Formula, Space group, Case, Theory, Remark, Result
low quartz (silica), -, "germanium-hafnium pair (Ge_Si–Hf_Si), charge -1, spin 1/2, about C1 symmetry", HSE06, "a lower, rearranged state exists", net spin on all the Ge atoms 0.54 electrons; net spin on all the Hf atoms 0.00 electrons; net spin on all the O atoms 0.44 electrons; net spin on all the Si atoms 0.02 electrons
a Ge vacancy near the interface of SiO2 on Si0.75Ge0.25(001) strained to Si, -, "4.7 Å into the Si0.75Ge0.25 from interface 2, at a site bonded to 1 Ge + 3 Si", TASK, one site in one model; shallow levels aren't counted; a nearby site is lower; a lower state of another sort isn't counted; the defect moves or rebonds away from this site, stable charge with the Fermi level at the VBM of Si0.75Ge0.25 0.00 e; stable charge with the Fermi level at the CBM of Si0.75Ge0.25 -2 e
As segregated to the coincidence interface between Cu(111) and Ru(0001), -, "one solute atom per 0.72 nm², matched at 13:12 surface cells, rotated by 16.1°, Ru strained by -2.7% and -2.7%", PBEsol, "the same calculation in r2SCAN missed its lab check; an idealized interface, with no sites tried inside the Ru; the conductor would break within itself first", Rice-Wang change in the work of separation per solute atom (negative if embrittling) (solute on the Cu fracture surface) -0.74 eV
monoclinic (P21/c) ZrO2 with Y on 6.25% of the cation sites and V on 6.25% of the cation sites, -, "stress-free, one quasi-random Zr28Y2V2O64 cell", LDA, -, mean static permittivity (at fixed strain) 22.0; lowest principal static permittivity (at fixed strain) 17.0; middle principal static permittivity (at fixed strain) 23.4; highest principal static permittivity (at fixed strain) 25.8
"Si_C near the interface of SiO2 on polar 4H-SiC faces, structure model 3", -, "0.7 Å into the 4H-SiC from interface 1, the Si face, (0001), of 4H-SiC against SiO2, at a site bonded to 4 Si", HSE06, one site in one model; a metastable level; this method missed its lab check; includes rebonding, vertical level above valence band of 4H-SiC (charge +2 to +1) 1.73 eV; relaxation energy after the vertical transition (charge +2 to +1) 1.64 eV; mass-weighted displacement ΔQ between the charge states (+2/+1) 7.5 amu^½ Å
attack of two HF on the Si–O bond of Si(NH2)(OH)2–OSiH3 (SiON cluster model) in water, -, "3 further explicit waters, etchant at 1 mol/L, its parts already together, associative path", LC-ωPBE-D3(BJ)/SMD//B3LYP-D4, this method missed its lab check, "Gibbs energy of the reactant complex relative to the separated reactants (25 °C) -6.0 kJ/mol; Gibbs energy of the first transition state relative to the separated reactants (Si-F forms and 2 H transfers, 25 °C) 10.9 kJ/mol; Gibbs energy of the first intermediate relative to the separated reactants (adduct, 25 °C) -38.5 kJ/mol; Gibbs energy of the second transition state relative to the separated reactants (Si-F forms and 3 H transfers, 25 °C) 4.1 kJ/mol; Gibbs energy of the second intermediate relative to the separated reactants (adduct, 25 °C) -40.0 kJ/mol; Gibbs energy of the third transition state relative to the separated reactants (3 H transfers, 25 °C) -16.9 kJ/mol"
Ga substituting for Si near the a-SiO2/a-InGaZnO4 interface, -, "0.1 Å into the amorphous SiO2 from interface 1, at a site bonded to 4 O", r2SCAN, one site in one model; the same calculation in HSE06 missed its lab check, transition level above valence band of amorphous InGaZnO4 (0/-1) 0.31 eV
the reaction Ru(CH2CHCHCH2)(PhEt)* → Ru(CH2CHCHCH)(PhEt)* + H* on Ru(0001) precovered with 7.5 O per nm², -, "1.59 nm² cell, PhEt: ethylbenzene", harmonic transition-state theory on rev-vdW-DF2, "this method missed its lab check on clean surfaces' barriers; an adsorbate's ring lies on the surface, and has nearly left its metal; an adsorbed state may be short-lived; the barrier may be far too high, as the path may not begin at the reactant's lowest pose; may be too fast, as any rise to the separated fragments isn't counted", log10 of the forward rate constant in s⁻¹ (200 °C) 5.2; log10 of the forward rate constant in s⁻¹ (300 °C) 6.5; log10 of the forward rate constant in s⁻¹ (400 °C) 7.4
an extra W atom in phosphosilicate glass with one P to eight Si, -, mean over cells' lowest sites, HSE06 on r2SCAN geometries, not checked against measurements; the glass is a bond-switching model, transition level above valence band (+1/0) 2.78 eV
hafnon (hafnium silicate), -, "antimony interstitial (Sb_i), in the lowest form on its migration path", r2SCAN, a rival form or path lies close; not checked against measurements, "lowest principal value of the elastic dipole (positive if it expands the crystal) (charge -1, Fermi level at the valence band top) 12.8 eV; middle principal value of the elastic dipole (positive if it expands the crystal) (charge -1, Fermi level at the valence band top) 35.4 eV; highest principal value of the elastic dipole (positive if it expands the crystal) (charge -1, Fermi level at the valence band top) 56.6 eV"
ZB indium phosphide, -, "oxygen-oxygen pair (O_P–O_P), charge +2, C2v symmetry, local vibrational mode: the highest of 6, shared by the defect's O and O", PBEsol at r2SCAN's lattice, the structure may be metastable in r2SCAN, "harmonic wavenumber (64-site cell, one k-point) 405 cm-1"
diamond cubic silicon, -, "gold-bismuth pair (Au_Si–Bi_Si), charge -1, spin 1/2, about C1 symmetry, nucleus: Si with 4 Si at 2.32 to 2.36 Å, 6.08 Å from the atom with the most spin", HSE06, -, net spin on the atom (in its Voronoi cell) 0.020 electrons; net s spin on the atom (in its PAW sphere) 0.002 electrons; net p spin on the atom (in its PAW sphere) 0.008 electrons
a-In–Ga–Zn–O with cation ratio In:Ga:Zn = 3:1:2, -, "Ga atom (with a share of the trapped electrons; neighbours O at 1.92, 1.94 and 2.05 Å; nearest metal In at 2.87 Å; 2.45 Å from the defect) at interstitial H (charge -1; as a hydroxyl; nearest metals Ga at 2.4 Å, Ga at 2.5 Å, In at 2.6 Å, In at 2.7 Å and Zn at 3.2 Å)", HSE06 ΔSCF on r2SCAN geometries, "not checked against measurements; a learned potential made the glass; it may ionize in a larger cell; metals trap two of the electrons, and in HSE06 such forms are almost never as stable as charge +1; without the cell's charged background, about 0.2 eV higher per unit of positive charge", core-level Ga 2p binding-energy shift (relative to its element's mean in the defect-free film) -0.67 eV
Si transport along the coincidence interface of Cu(111) with β-Si3N4(0001), -, "matched at 9:1 surface cells, rotated by 0°, Si3N4 strained by -0.3% and -0.3%", PBEsol, the same calculation in r2SCAN missed its lab check; an idealized interface; may depend on the cell's width, migration barrier of the Si interstitial or interstitialcy (along [-101]) 2.03 eV; migration barrier of the Si interstitial or interstitialcy (along [1-21]) 2.03 eV
rutile (titanium dioxide), -, "manganese replacing titanium (Mn_Ti), charge -2, spin 5/2, about D2h symmetry, nucleus: Ti with 6 O at 1.87 to 1.99 Å, 3.56 Å from the atom with the most spin, mean of 4 alike", DD-PBE0 on HSE06 geometries, -, net spin on the atom (in its Voronoi cell) 0.037 electrons
the gas-phase ligand exchange MoO2I2 + TiCl4 → MoO2ClI + TiCl3I, -, -, r2SCAN-D4//ωB97X-D3(BJ), not checked against measurements, reaction enthalpy at 298 K 9.9 kJ/mol
OH⁻-mediated Si–O bond scission in the SiO2 model cluster SiF3-OSi(OH)3 in water, -, "2 further explicit waters, etchant at 1 mol/L, associative path", PBE0-D3(BJ)/SMD//B3LYP-D4, this method missed its lab check; the change with temperature is unreliable, "log10 of the Eyring rate per bond in s⁻¹ (80 °C, 1 mol/L of etchant) 1.6"
"SiC (4H polytype, (0001) surface, each top Si singly H-terminated)", -, "etch step (*C)3Si• + CHF3(g) → (*C)3SiF + CHF2(g) (the dangling bond taking F from CHF3), 0.98 nm² cell", RPBE//r2SCAN+rVV10, r2SCAN+rVV10 missed its lab check on barriers; on the hexagonally stacked one of this polytype's two terraces; semilocal DFT tends to lower or remove radicals' barriers, "activation barrier (from the adsorbed state) 0.99 eV; transition-state energy (relative to the separated reactants) 1.06 eV; reverse barrier (from the adsorbed products) 1.93 eV; overall barrier (largest rise from any state to a later one, desorption included) 1.06 eV"
nickel monosilicide, "Pnma, No. 62", "Al randomly substituted for Si, 12.0 per 100 lattice sites, or 24% of the Si sites", r2SCAN on PBEsol geometries, "a cell changed shape, which a film might not allow", density of states at the Fermi level 0.23 states/(eV atom)
reaction SiH4(a) + Br(a) → SiH3(a) + HBr(a) on Sc/Si-terminated (010) ScSi (axis setting c < a < b), -, -, RPBE//rev-vdW-DF2, not checked against measurements, reaction energy (each species adsorbed separately) 2.33 eV
single Ni adatom at a close-packed step of fcc Co(100), -, -, r2SCAN+rVV10, -, energy at the step's foot relative to the terrace -0.652 eV
MgZnSe2, "P-4m2, No. 115", "chromium replacing magnesium (Cr_Mg), an ordered alloy", DD-RSH-CAM, -, "distance from the Cr atom to its nearest neighbour, Se (charge +1) 2.45 Å; displacement of the Cr atom from the lattice site (charge +1) 0.10 Å; distance from the Cr atom to its nearest neighbour, Se (charge 0) 2.55 Å; displacement of the Cr atom from the lattice site (charge 0) 0.02 Å; distance from the Cr atom to its nearest neighbour, Se (charge -1) 2.58 Å; displacement of the Cr atom from the lattice site (charge -1) 0.04 Å"
indium gallium zinc oxide, "R3m, No. 160", "strontium replacing indium (Sr_In), ordered model, charge -1, no free-carrier scattering, 1e20 defects/cm³", PBEsol (partly with r2SCAN force constants) + T-matrix and Boltzmann transport, "the same calculation in r2SCAN missed its lab check on dopants that give free carriers; the defect's scattering is probably a little low; the real, disordered material conducts heat much less well", mean phonon-defect scattering rate from the force-constant change alone (0.5 THz) 0.0083 ns⁻¹; mean phonon-defect scattering rate from the force-constant change alone (1 THz) 0.12 ns⁻¹; mean phonon-defect scattering rate from the force-constant change alone (1.5 THz) 2.2 ns⁻¹; mean phonon-defect scattering rate from the force-constant change alone (2 THz) 9.2 ns⁻¹; mean phonon-defect scattering rate from the force-constant change alone (3 THz) 23 ns⁻¹; mean phonon-defect scattering rate from the force-constant change alone (4 THz) 26 ns⁻¹
monoclinic hafnia, "P2_1/c, No. 14", "barium-tungsten pair (Ba_Hf–W_Hf), charge +1, spin 1/2, about C1 symmetry, nucleus: Hf with 7 O at 2.00 to 2.79 Å, 2.79 Å from the atom with the most spin", r2SCAN on HSE06 geometries, "a lower, rearranged state exists", net spin on the atom (in its Voronoi cell) -0.008 electrons
dissociation of adsorbed Al(CH3)I into adsorbed AlI and CH3 on Al/Cu-terminated η2-CuAl(001) (axis setting b < c < a), -, -, harmonic transition-state theory on rev-vdW-DF2, this method missed its lab check on barriers, "log10 of the forward rate constant in s⁻¹ (200 °C) 5.1; log10 of the forward rate constant in s⁻¹ (300 °C) 6.3; log10 of the forward rate constant in s⁻¹ (400 °C) 7.2; log10 of the backward rate constant in s⁻¹ (300 °C, per site at unit coverages) 5.9"
gaseous VBr4, -, name: vanadium tetrabromide, binary-encounter-Bethe (BEB) theory on Hartree-Fock orbitals with an ωB97M-V threshold, not checked against measurements; its ionization threshold is unsure, total electron-impact ionization cross section at 10 eV 0.0209 Å²; total electron-impact ionization cross section at 12 eV 0.290 Å²; total electron-impact ionization cross section at 15 eV 2.68 Å²
H in place of one W atom 3.1 Å below the Si-terminated tetragonal WSi2(112) surface, -, "H sits at the side of the vacancy, whose formation is included", RPBE on rescaled rev-vdW-DF2 geometries, the same calculation in rev-vdW-DF2 missed its lab check on pure metals, "substitution energy (H taken from gaseous ½ H2, W returned to solid W) 2.88 eV; segregation energy (from the like site 5.1 Å deep, negative if this site is favored) -0.49 eV"
single W atom adsorbed on Mg(0001), -, -, PBEsol, "the same calculation in r2SCAN+rVV10 missed its lab check on metal adatoms; the adatom is metastable, as it's lower once it enters or rearranges the surface", adsorption energy from the free atom (negative if bound) -2.781 eV
planar-constrained hexagonal h-GaN with 25% of the cations replaced by Be and 25% by Zr, -, "stress-free, one quasi-random Ga24Be12Zr12N48 cell", r2SCAN, not checked against measurements, lattice constant a 3.317 Å; lattice constant c 4.776 Å
V_Ga-H complex near the interface of Al2O3 on As-terminated In0.5Ga0.5As(001), -, "5.4 Å into the In0.5Ga0.5As from interface 1, the upper As-terminated (001) face of In0.5Ga0.5As against Al2O3", HSE06, one site in one model, "net spin moment (charge state -2) 0.00 μB; length of the H atom's shortest bond, to As (charge state -2) 1.509 Å; intrinsic atomic orbital (IAO) charge of the H atom (charge state -2) 0.04 e"
"Li+Al co-substituted rocksalt ZnO (cation-site fractions: 8.33% Li, 8.33% Al)", -, "stress-free, one quasi-random Zn40Li4Al4O48 cell", r2SCAN+rVV10, -, volume per cation site 18.79 Å³
a-In–Ga–Zn–O with cation ratio In:Ga:Zn = 4:2:3, -, "O atom (neighbours In at 2.09 Å (which has 5 O), In at 2.21 Å (6 O), In at 2.27 Å (6 O), In at 2.28 Å (6 O)), defect-free, quenched sample 5, 1 eV broadening, energy scale calibrated to ZnO's measured peak", r2SCAN with a full core hole, not checked against measurements; a learned potential made the glass, peak cross-section of the O K-edge absorption (1st of 4 peaks) 0.76 Mb; peak cross-section of the O K-edge absorption (2nd of 4 peaks) 0.77 Mb; peak cross-section of the O K-edge absorption (3rd of 4 peaks) 0.81 Mb; peak cross-section of the O K-edge absorption (4th of 4 peaks) 0.35 Mb